Simulation summary

| formula | symmetry | system | functional | remark | result |
|---|---|---|---|---|---|
| Ag4CuIn | Cm | - | DFT-PBEsol | - | average DOS within approximately ±0.4 eV of the Fermi level 0.283 states/eV per atom |
| Ca3Zn4(010) slab | Immm | 8.8 Å thick film | DFT (r2SCAN) | - | workfunction 3.12 eV |
| Pt3Ag | I4/mmm | Cd substituting for Ag, 1 in 8 | DFT (r2SCAN) | - | average DOS within approximately ±0.4 eV of the Fermi level 1.016 states/eV per atom |
| Mn2SbTi(110) slab | Fm-3m | 8.5 Å thick film | vdW-DF2 | doubtful | calculated energy band gap 0.00 eV |
| NSc3Zn(110) slab | Cmcm | 9.4 Å thick film | DFT (r2SCAN) | - | average DOS within approximately ±0.2 eV of the Fermi level 0.807 states/eV per atom |
| Ni2V | C2/m | - | DFT (r2SCAN) | - | lattice constant a 4.329 angstrom; lattice parameter b 7.543 angstrom; c-axis length 2.509 angstrom; crystal density 8.370 g/cm³; average nearest-neighbour interatomic distance 2.495 angstrom; mean nearest-neighbour (NN) distance of nickel for a coordination number of 12 2.505 angstrom |
| PbClBr | Pnma | (001) surface, 13.7 Å film | DFT-PBEsol | doubtful: the cell, or its vacuum, may be too small for this result | surface energy σ 0.18 J/m2 |
| 1T-VS2 | P-3m1 | In substituting for V, 1 in 9 | OFR2 | - | average DOS within approximately ±0.4 eV of the Fermi level 0.516 states/eV per atom; spin polarization near the Fermi level 59.89 %; cell spin magnetic moment 7.02 μ_B; largest atomic spin magnetic moment 1.241 μ_B |
| CrRu3 | Pmmn | - | vdW-DF3-opt1 | - | average DOS within approximately ±0.2 eV of the Fermi level 1.006 states/eV per atom |
| Ge3TaTi4 | I4/mcm | neutral vacancy on the Ta sublattice (V_Ta), 32-atom host supercell, chemical potentials taken from the elemental phases | r2SCAN+SOC | doubtful: it includes the strain energy of another functional's geometry | formation energy E_f 1.99 eV |
| Ga2GeMgO6(010) slab | C2/c | 10.4 Å thick film | HSEsol | - | calculated direct gap Eg,dir 3.719 eV |
| AgLa2Pd4Sb3 | C222 | Sn atom occupying a Sb lattice site (Sn_Sb) (5-fold site), 1 in every 9 substituted | hybrid DFT (HSE06) | - | substitution energy E_sub 0.52 eV |
| Co2LaLu3Sn5 | Cm | - | hybrid DFT (HSE06) | - | volume 23.0 Å^3/atom |
| AlIn4Sb5 | I-4 | neutral In interstitial (In_i), 40-atom host supercell, chemical potentials taken from the elemental phases | hybrid DFT (HSE06) | doubtful: it includes the strain energy of another functional's geometry | formation energy E_f 1.85 eV |
| Ga4SSe3 | Cm | ultrathin sheet, thickness of 2 layers | HSE06@PBE | doubtful | ionisation energy 6.10 eV |
| In4Al3P2As5 | P1 | Sn substituting for As (site 2 of 5), 1 in 10 | DFT (r2SCAN) | doubtful | substitution energy E_sub 1.91 eV |